compound	space group	system	theory	In nearest-neighbour distance at the dislocation core (q = 0) [Å]	Löwdin Q(In), core site, charge state 0 [e]	distance of the lowest-energy site from the dislocation core centre, charge state 0 [Å]	excess Voronoi volume of its most stable site in the clean dislocation core, for charge state 0 [%]
GaP	F4̄3m	substitutional In on the Ga site at the P-core undissociated 60° dislocation, Burgers vector 1/2⟨110⟩, line along ⟨110⟩, glide plane (111), core structure: glide set, with a 5/7 ring and a single period, one defect per 15.4 Å of line	r2SCAN	2.53	0.34	3.8	10.9